Computed values

Compound  Symmetry  Case  Theory  Result
LiRuO3  P2_1/m  -  r²SCAN  minimum interatomic distance 1.800 Å
RaMg2S3  Immm  (010) surface, 7.8 Å film  HISS  conduction band minimum below the vacuum level 2.19 eV
Cu2Ag7  P-31m  -  r²SCAN  theoretical density 10.12 g/cm³; mean NN distance 2.771 Å; a-axis lattice constant 4.922 Å; lattice constant c 6.902 Å; average nearest-neighbor distance around Cu (CN = 12) 2.805 Å
TiNbMnRu  P4mm  -  GGA-PBEsol  atomic volume 14.0 Å3/atom
Rb2AuBi  Cmcm  platinum atom occupying a gold lattice site, 1 in 8  HSE  a-axis lattice constant 11.25 Å; length of lattice vector b 7.969 Å; lattice constant c 7.245 Å; average nearest-neighbor distance at the 2-coordinate dopant site 2.647 Å; relative change in volume per atom 0.323 %
YRh2As2  P4/nmm  neutral yttrium vacancy, 30-atom cell  r²SCAN  DOS within ~0.4 eV of E_F 0.562 states/eV per atom
Si5CGe4  I-4  neutral carbon vacancy, 40-atom cell  HSE  computed width of the largest electronic gap close to E_F 0.244 eV; computed gap between the highest occupied and lowest unoccupied levels 0.000 eV
CdSiN2  I-42d  -  GGA-PBEsol  E_form -0.66 eV/atom